W(110) (clean surface), surface W atom (bonded to 10 W, and to S of the adsorbate; level with the adsorbate-free surface's top heavy atom; one of 3 alike) beside reacted SF4 (split into S (on W) and 4 × F (on W)), surface coverage 0.88 nm⁻² | PBEsol ΔSCF on r2SCAN+rVV10 geometries (remark: its lab check passed, but had no case like this; other products may be lower) | binding energy of the W 4f7/2 photoemission line (zero at the Fermi level, calibrated using one measured line) 31.28 eV | ΔEB(W 4f7/2) relative to the substrate line -0.11 eV
bare (10-10) face of GaN, W atom (bonded to 6 C, and to Ga of the surface) of intact adsorbed W(CO)6, surface coverage 1.01 nm⁻² | HSE06 ΔSCF on r2SCAN+rVV10 geometries (remark: its lab check passed, but had no case like this; its calibration, in a metal, may not carry over; at best metastable, as a reacted form is lower; less sure for a transition metal in a compound) | W 4f7/2 BE (vs. E_vac of the adsorbate-free surface, one-point calibration to experiment) 37.02 eV
bare Co(0001), W atom (in Cl3OW; bonded to O and 3 Cl, and to 3 Co of the surface) of reacted WOCl4 (split into Cl3OW (on Co) and Cl (on Co)), coverage 1.19 per nm² | r2SCAN ΔSCF on r2SCAN+rVV10 geometries (remark: its lab check passed, but had no case like this; its calibration, in a metal, may not carry over; other products may be lower; less sure for a transition metal in a compound) | binding energy of the W 4f7/2 photoemission line (zero at the Fermi level, calibrated using one measured line) 32.55 eV